Calculated properties

formula  space group  case  method  surface formation energy [J/m2]
LaPd2Si2  I4/mmm  (001) surface, half a plane of La termination above Si  r2SCAN meta-GGA  1.53